Simulation summary

r2SCAN meta-GGA gives the SnMn (30-31) surface (P6/mmm, #191) a specific surface energy of 1.01 J/m².

r2SCAN meta-GGA gives the Co2HfB2 (116) surface (I4/mmm, #139) (no spin) a specific surface energy of 2.97 J/m².

r²SCAN+rVV10 predicts that the (2-1-12) surface of SrBi2O6 (P-31m) has a specific surface energy of 0.98 J/m².

RPBE gives the Pd13S2 (103) surface (P-1, #2) a specific surface energy of 0.81 J/m².

r2SCAN meta-GGA gives the (213) surface of Re2FeGe (I-4m2) a specific surface energy of 1.62 J/m².

r2SCAN meta-GGA gives the (201) surface of Bi12CuIn3O28 (C2) a specific surface energy of 0.58 J/m².

r2SCAN meta-GGA predicts that the TlZr3S (131) surface (Cmcm, #63) has a specific surface energy of 1.36 J/m².

r2SCAN meta-GGA gives the (110) surface of Fe11Ti5O24 (P1) (remark: may be polar) a specific surface energy of 0.94 J/m².

r2SCAN meta-GGA gives the ordered Cs5AsS4Br0.5Cl1.5 (010) surface (Cm, #8) (remark: perhaps lowered by a distortion) a specific surface energy of 0.33 J/m².

r2SCAN meta-GGA gives the Co2Fe2Ge (01-18) surface (R-3m, #166) a specific surface energy of 2.19 J/m².

r²SCAN+rVV10 gives the TcIn32Hg7Se24 (100) surface (P1, #1) a specific surface energy of 0.44 J/m².

r2SCAN meta-GGA gives the GaPt2Mg2 (013) surface (Immm, #71) a specific surface energy of 1.22 J/m².

DFT (PBEsol) predicts that the GaTi3C2 (10-10) surface (P63/mmc, #194) has a specific surface energy of 2.24 J/m².

r2SCAN meta-GGA gives the TaZr7N8 (100) surface (Fm-3m, #225) a specific surface energy of 1.58 J/m².

r2SCAN meta-GGA predicts that the chalcostibite CuSbS2 (015) surface has a specific surface energy of 0.28 J/m².

r2SCAN meta-GGA predicts that the Ti5ScN6 (10-1) surface (C2/m, #12) has a specific surface energy of 1.48 J/m².